Computed values

BaCuSi₂P₃ in P2₁/m
functional: r2SCAN
electron–LO-phonon coupling constant αe: 0.780
electron polaron stabilization energy: 17 meV
polaron-renormalized electron effective mass: 0.46 m_e
dimensionless Fröhlich hole–phonon coupling constant: 0.884
polaron binding energy for holes: 20 meV
polaronic hole mass: 0.69 m_e

SrRuSbO₆ in P312
functional: r2SCAN
vib. free energy (50 K): 68 meV atom⁻¹
vib. free energy (100 K): 67 meV atom⁻¹
vib. free energy (200 K): 57 meV atom⁻¹
vib. free energy (298 K): 41 meV atom⁻¹
vib. free energy (600 K): -45 meV atom⁻¹
vib. free energy (1000 K): -215 meV atom⁻¹

CaIrO3 in Pnma
functional: r2SCAN
remark: may be too low, without LO-TO splitting
frequency of the highest phonon mode: 619 1/cm

copper indium zirconium selenide CuInZrSe₃ in Cmcm
functional: r2SCAN
wavenumber of the most intense infrared band: 103 1/cm
band strength A of the most intense IR absorption: 1026 km/mol
total IR intensity: 2874 km/mol
highest infrared-active longitudinal optical mode frequency: 244 1/cm

orthorhombic cadmium diphosphide
functional: r2SCAN
rms displacement of Cd along the a axis at 298 K: 0.106 Å
rms displacement of Cd along the b axis at 298 K: 0.110 Å
root-mean-square displacement of cadmium along the c axis at 298 K: 0.114 Å
rms displacement of P along the a axis at 298 K: 0.095 Å
rms displacement of P along the b axis at 298 K: 0.093 Å
root-mean-square displacement of phosphorus along the c axis at 298 K: 0.093 Å

magnesium tin phosphide MgSnP₂ in I-42d
functional: r2SCAN
largest electro-optic tensor element rij: 3.27 pm/V
max. electro-optic FOM (n³r): 76.3 pm/V
largest n³r divided by the dielectric constant along the field: 7.18 pm/V

Hf3C2N in P-3m1
functional: r2SCAN
median phonon energy weighted by contribution to the resistivity at 77 K: 18 meV

AuN₂Te in P-1, electron transport
functional: HSE06 + spin-orbit coupling
Seebeck coefficient α for a doping density of 1e+18/cm³ at 900 K: -652 μV/K
Seebeck coefficient α for a doping density of 1e+19/cm³ at 900 K: -536 μV/K
Seebeck coefficient α for a doping density of 1e+20/cm³ at 900 K: -339 μV/K
Seebeck coefficient α for a doping density of 1e+21/cm³ at 900 K: -142 μV/K

titanium selenide Ti₂Se in Pnnm
functional: r2SCAN
magnetic moment per atom: 0.00 μB per atom

ScSeS in C2/m, at 600 K
functional: r2SCAN
frequency ω at which the normalized cumulative κL reaches 50%: 60 1/cm
frequency ω at which the normalized cumulative κL reaches 90%: 169 1/cm

MnGa2TeSe3 in P1
functional: r2SCAN+rVV10
vib. free energy (50 K): 27 meV atom⁻¹
vib. free energy (100 K): 22 meV atom⁻¹
vib. free energy (200 K): -1 meV atom⁻¹
vib. free energy (298 K): -35 meV atom⁻¹
vib. free energy (600 K): -181 meV atom⁻¹
vib. free energy (1000 K): -436 meV atom⁻¹

melilite-type Sr₂MgGe₂O₇, electron transport
functional: r2SCAN + spin-orbit coupling
Seebeck coefficient α for a doping density of 1e+18/cm³ at 600 K: -474 μV/K
Seebeck coefficient α for a doping density of 1e+19/cm³ at 600 K: -279 μV/K
Seebeck coefficient α for a doping density of 1e+20/cm³ at 600 K: -111 μV/K

CdSnAsP in I2₁2₁2₁, hole-type charge carriers
functional: r2SCAN + spin-orbit coupling
remark: The undoped crystal's own electrons and holes change the coefficient by 10 μV/K or more up to 10¹⁸ per cm³ at 600 K and up to 10¹⁹ at 900 K, and the second set's often at heavier doping and lower temperature too. Those values, of which some even have their sign reversed, hang on the gap, and on giving electrons and holes the same relaxation time. r2SCAN usually makes a gap too narrow. HSE06 gives these bands a gap of 0.75 eV
Seebeck coefficient α for a doping density of 1e+18/cm³ at 900 K: -66 μV/K
Seebeck coefficient α for a doping density of 1e+19/cm³ at 900 K: 388 μV/K
Seebeck coefficient α for a doping density of 1e+20/cm³ at 900 K: 271 μV/K
Seebeck coefficient α for a doping density of 1e+21/cm³ at 900 K: 119 μV/K

Mg₃TeSe₂ in Cc
functional: r2SCAN+rVV10 and r2SCAN
elastic constant C44: 13.6 GPa
elastic constant C55: 13.5 GPa
elastic constant C66: 18.3 GPa
elastic constant C15: 6.9 GPa
elastic constant C25: -6.7 GPa
elastic constant C35: 0.0 GPa

TeSeO in P2₁/m, hole-type charge carriers
functional: r2SCAN + spin-orbit coupling
Seebeck coefficient α for a doping density of 1e+18/cm³ at 900 K: 711 μV/K
Seebeck coefficient α for a doping density of 1e+19/cm³ at 900 K: 515 μV/K
Seebeck coefficient α for a doping density of 1e+20/cm³ at 900 K: 322 μV/K
Seebeck coefficient α for a doping density of 1e+21/cm³ at 900 K: 162 μV/K

GeVO₄ in Cmmm, at 600 K
functional: r2SCAN+U
median MFP of heat-carrying phonons: 13 nm
median group velocity vg of the heat carriers: 4.7 km/s
median relaxation time of heat-carrying phonons: 2.5 ps

AsP₅ in Cm
functional: r2SCAN+rVV10
mean onsite force constant of the arsenic atoms: 174 N/m
mean onsite force constant of the phosphorus atoms: 183 N/m

ABW-type CsAlSiO₄
functional: r2SCAN
wavenumber of the most intense infrared band: 961 1/cm
band strength A of the most intense IR absorption: 982 km/mol
total IR intensity: 4442 km/mol
highest infrared-active longitudinal optical mode frequency: 1162 1/cm

ordered Mg₀.₅Zn₀.₅O in Pna2₁
functional: r2SCAN
Mg-projected ⟨ωph⟩: 359 1/cm
Zn-projected ⟨ωph⟩: 186 1/cm
O-projected ⟨ωph⟩: 451 1/cm

zirconium zinc nitride Zr₃ZnN in Cmcm
functional: r2SCAN
a-axis resistivity at 300 K: 29 micro-ohm cm
ρ (I ∥ b) at 300 K: 170 micro-ohm cm
c-axis resistivity at 300 K: 81 micro-ohm cm

C₅H₁₁CoNO₇S in P2₁
functional: r2SCAN+rVV10 and HSE06
largest thickness-shear coupling k²: 0.8 %
maximum clamped-film piezoelectric constant e31,f: 0.09 C m⁻²
largest piezoelectric energy harvesting (PEH) figure of merit: 0.2 GPa

full-Heusler Ba₂AuSb, at 300 K
functional: r2SCAN+rVV10
phonon thermal conductivity: 0.62 W/m-K
monoisotopic lattice thermal conductivity: 0.62 W/m-K
lattice thermal conductivity at a crystallite size of 100 nm: 0.52 W/m-K
lattice thermal diffusivity (D_lat): 0.52 mm²/s
isochoric heat capacity Cv: 1.19 MJ/(m³ K)
anharmonic phonon line width in % of frequency (heat-capacity-weighted average): 7.3

Zr₄O₅N₂ in I4cm
functional: HSE06
high-frequency dielectric constant ε∞: 5.53
n: 2.35
optical anisotropy Δn: 0.001
reflectance in the transparent region below the gap: 0.163
electronic contribution to the polarizability: 18.9 Å³ per formula unit

BeSnAsP in Cc, hole-type charge carriers
functional: r2SCAN + spin-orbit coupling
remark: The undoped crystal's own electrons and holes change the coefficient by 10 μV/K or more up to 10¹⁸ per cm³ at 900 K, and the second set's often at heavier doping and lower temperature too. Those values hang on the gap, and on giving electrons and holes the same relaxation time. r2SCAN usually makes a gap too narrow. HSE06 gives these bands a gap of 1.34 eV
maximum PF/τ at 300 K with a Seebeck coefficient of at least 100 μV/K in magnitude: 6.2 ×10¹⁰ W/(m K² s)
maximum PF/τ at 600 K with a Seebeck coefficient of at least 100 μV/K in magnitude: 25 ×10¹⁰ W/(m K² s)